Calculated properties

Cd2SeTe (R-3m), on the lattice of Sn2SeTe by BLYP => electronic density of states near the Fermi level (within about 0.2 eV) 0.438 states/eV per atom, mean Fermi speed 3.208 10⁵ m/s
vanadium tin selenide VSnSe4 (#10) by LDA => electronic density of states near the Fermi level (within about 0.2 eV) 0.575 states/eV per atom, DOS spin polarization near E_F 17.68 %, max. atomic spin moment m_s 0.522 μ_B